With r2SCAN, we obtain for GaIrLa₃ (P1̄, #2) a mean atomic volume of 29.2 Å³/atom.
With r²SCAN+rVV10, we obtain for Br₆KYZn (P3̄1c, #163) a mean atomic volume of 32.7 Å³/atom.
Calculations on Ir₅MnSc₆ (Cmmm, #65) with r2SCAN yield a mean atomic volume of 17.0 Å³/atom.
Calculations on CuInY (P6₃/mmc, #194) with r2SCAN yield a mean atomic volume of 21.6 Å³/atom.
Calculations on Ag₂AlF₅ (Cmcm, #63) with r2SCAN yield a mean atomic volume of 14.3 Å³/atom.
With r2SCAN, we obtain for GaHg₂LiS₄ (I4̄2m, #121) a mean atomic volume of 22.9 Å³/atom.
Calculations on AgLi₂NpO₆ (C2/m, #12) with r2SCAN (remark: Its Ag is formally divalent, but has no moment here. Opposed spins weren't tried, and may lie lower and have a far wider gap, so this state and its values may be false) yield a mean atomic volume of 12.4 Å³/atom.
Calculations on Cu₄Ga₃La₂Rh (P4̄m2, #115) with r2SCAN yield a mean atomic volume of 18.0 Å³/atom.
With r2SCAN, we obtain for Ag₂PdTi (P4mm, #99) a mean atomic volume of 16.5 Å³/atom.
With r²SCAN+rVV10, we obtain for Ce₃K₄PmS₈ (R3̄m, #166) a mean atomic volume of 27.7 Å³/atom.
Calculations on AsBiPd (P2₁3, #198) with r2SCAN yield a mean atomic volume of 21.9 Å³/atom.
Calculations on CoSn-type InNi with r2SCAN yield a mean atomic volume of 17.0 Å³/atom.
Calculations on BC₂La₂ (I4/mmm, #139) with r2SCAN yield a mean atomic volume of 17.4 Å³/atom.
Calculations on YMgAgIn (F-43m) with r2SCAN yield a mean atomic volume of 22.5 Å³/atom.
Calculations on Ra2ScIrO6 (Fm-3m) with r2SCAN yield a mean atomic volume of 14.0 Å³/atom.
With r2SCAN, we obtain for Au₅Cu₄Pd₂ (P1̄, #2) a mean atomic volume of 15.0 Å³/atom.
With r2SCAN, we obtain for CdCu₂GeSe₄ (Pc, #7) a mean atomic volume of 23.1 Å³/atom.
With r²SCAN+rVV10, we obtain for BiInSn₂ (R3m, #160) a mean atomic volume of 30.4 Å³/atom.
With r2SCAN, we obtain for SrPdAuAl2 (P4/nmm) a mean atomic volume of 20.8 Å³/atom.
Calculations on P₂RaSr₂ (P3̄m1, #164) with r²SCAN+rVV10 yield a mean atomic volume of 35.2 Å³/atom.
With r2SCAN, we obtain for PtTa₅ (C2/m, #12) a mean atomic volume of 17.4 Å³/atom.
Calculations on BaIn₆Ni₄ (I4̄2m, #121) with r2SCAN yield a mean atomic volume of 20.2 Å³/atom.
With r2SCAN, we obtain for Al₄GaLa₂Pt₃ (P4̄m2, #115) a mean atomic volume of 19.7 Å³/atom.
Calculations on F₂MnSb (R3̄m, #166) with r²SCAN+U+rVV10 yield a mean atomic volume of 19.9 Å³/atom.